DFT results

V2(SO4)3 [C2/c] (at 300 K) was studied in r2SCAN+U, where its κ_L along a in a single 100 nm grain equals 1.9 W/(m·K), its phonon thermal conductivity in the b direction inside one 100 nm grain equals 1.6 W/(m·K) and its lattice thermal conductivity along the c axis within a single 100 nm grain equals 2.3 W/(m·K).
ZnCuAgF6 [P-31c] (at T = 300 K) was studied in r2SCAN, where its κ_L along a in a single 100 nm grain equals 2.1 W/(m·K), its phonon thermal conductivity in the b direction inside one 100 nm grain equals 2.1 W/(m·K) and its lattice thermal conductivity along the c axis within a single 100 nm grain equals 1.2 W/(m·K).
K2CN2 [C2/m] (at 300 K) was studied in r2SCAN, where its κ_L along a in a single 100 nm grain equals 2.8 W/(m·K), its phonon thermal conductivity in the b direction inside one 100 nm grain equals 2.6 W/(m·K) and its lattice thermal conductivity along the c axis within a single 100 nm grain equals 3.1 W/(m·K).
Within r2SCAN+U, Rb2Ni(H2P2O7)2·2H2O [P-1] (at T = 300 K) is found to have a κ_L along a in a single 100 nm grain of 1.3 W/(m·K) and a lattice thermal conductivity along the c axis within a single 100 nm grain of 1.3 W/(m·K).
Within r2SCAN, Rh2(SO4)3 (rhodium sulfate) [R-3] (at T = 300 K) is found to have a κ_L along a in a single 100 nm grain of 2.0 W/(m·K), a phonon thermal conductivity in the b direction inside one 100 nm grain of 2.0 W/(m·K) and a lattice thermal conductivity along the c axis within a single 100 nm grain of 2.2 W/(m·K).
TiGa2O5 [C2/c] (at T = 300 K) was studied in r2SCAN, where its κ_L along a in a single 100 nm grain equals 2.1 W/(m·K), its phonon thermal conductivity in the b direction inside one 100 nm grain equals 2.4 W/(m·K) and its lattice thermal conductivity along the c axis within a single 100 nm grain equals 2.8 W/(m·K).
CaFeTiP3O12 [R3c] (at T = 300 K) was studied in r2SCAN+U, where its κ_L along a in a single 100 nm grain equals 2.0 W/(m·K), its phonon thermal conductivity in the b direction inside one 100 nm grain equals 2.0 W/(m·K) and its lattice thermal conductivity along the c axis within a single 100 nm grain equals 1.7 W/(m·K).
Within r2SCAN+U, GeVO4 [I-4] (at T = 300 K) is found to have a κ_L along a in a single 100 nm grain of 4.9 W/(m·K), a phonon thermal conductivity in the b direction inside one 100 nm grain of 4.9 W/(m·K) and a lattice thermal conductivity along the c axis within a single 100 nm grain of 3.5 W/(m·K).
Within r2SCAN+rVV10, PbRbPS4 [P212121] (at T = 300 K) is found to have a κ_L along a in a single 100 nm grain of 0.33 W/(m·K), a phonon thermal conductivity in the b direction inside one 100 nm grain of 0.56 W/(m·K) and a lattice thermal conductivity along the c axis within a single 100 nm grain of 0.24 W/(m·K).
Within r2SCAN+U, dwornikite (NiSO4·H2O) (at T = 300 K) is found to have a κ_L along a in a single 100 nm grain of 5.4 W/(m·K), a phonon thermal conductivity in the b direction inside one 100 nm grain of 4.4 W/(m·K) and a lattice thermal conductivity along the c axis within a single 100 nm grain of 4.2 W/(m·K).
MgBa2B6O12 [R-3] (at T = 600 K) was studied in r2SCAN, where its lattice thermal conductivity along the c axis within a single 100 nm grain equals 1.1 W/(m·K).
Within r2SCAN, BiAlB2O6 [C2] (at T = 300 K) is found to have a κ_L along a in a single 100 nm grain of 4.0 W/(m·K), a phonon thermal conductivity in the b direction inside one 100 nm grain of 1.5 W/(m·K) and a lattice thermal conductivity along the c axis within a single 100 nm grain of 2.8 W/(m·K).